HfNbN2 (P-6m2) by DFT (r2SCAN) => ΔEf -1.5 eV per atom
LiBrF6 (R-3) by DFT (PBEsol) => ΔEf -1.5 eV per atom
Al6NP3Sb2 (P3m1) by DFT (r2SCAN) => ΔEf -0.4 eV per atom
SbAlPAs (R3m) by DFT (PBEsol) (remark: doubtful: it includes the strain energy of another functional's geometry) => ΔEf 0.0 eV per atom
ordered SnS1.5Se0.5 (P3m1) by PBE+D3(BJ) => ΔEf -0.5 eV per atom
TaPF (P3m1) by DFT-LDA (remark: doubtful: it includes the strain energy of another functional's geometry) => ΔEf -1.1 eV per atom
ordered LiTa0.5Nb0.5O3 (P4/m) by MACE-MPA-0 (machine-learned potential) => ΔEf -2.7 eV per atom
InHfN2F (P-6m2) by PET-MAD-S 1.6 (machine-learned potential) => ΔEf -1.1 eV per atom
ordered Mg0.5Cd0.25Zn0.25O (P4/mmm) by DFT-LDA (remark: doubtful: it includes the strain energy of another functional's geometry) => ΔEf -2.1 eV per atom
BiSbS3 (C2) by DFT-LDA (remark: doubtful: it relaxed to a cell whose proportions differ from the given one's by over 8%) => ΔEf -0.4 eV per atom
Ag3MnO3 (P42/mnm) by PBE+U => ΔEf -0.8 eV per atom
Co3Si2 (P-6m2) by DFT (PBEsol) => ΔEf -0.4 eV per atom
ordered Mg0.25Zn0.75O (Cm) by vdW-DF2 => ΔEf -2.1 eV per atom
CoPt2Ni (Pmmm) by MACE-MPA-0 (machine-learned potential) => ΔEf -0.1 eV per atom
BiSb5Se6 (P3m1) by PBE+D3(BJ) => ΔEf -0.2 eV per atom
Sr5Ta2V2O15 (P-3m1) by PBE+U => ΔEf -3.1 eV per atom
Hf3Si5C8 (P-4) by DFT-LDA => ΔEf 0.0 eV per atom
YGaAl2O6 (R32) by DFT (PBE) => ΔEf -2.7 eV per atom
ordered MgSn0.5Si0.5As2 (I-4) by SCAN (remark: doubtful: it includes the strain energy of another functional's geometry) => ΔEf -0.4 eV per atom
LiHS (Pmc21) by MS2 (remark: doubtful: it includes the strain energy of another functional's geometry) => ΔEf -0.9 eV per atom [experiment: LiHS (phase not stated): formation enthalpy -60.1 kcal/mol (298 K)]
Pb2ZrSnO6 (Pmm2) by DFT (PBEsol) => ΔEf -2.0 eV per atom
W3CrO12 (P4/mmm) by DFT (PBE) => ΔEf -1.9 eV per atom
NbZrCN (P4/mmm) by DFT (PBEsol) => ΔEf -1.2 eV per atom
KCNSe (Pbcm) by LAK => ΔEf -0.5 eV per atom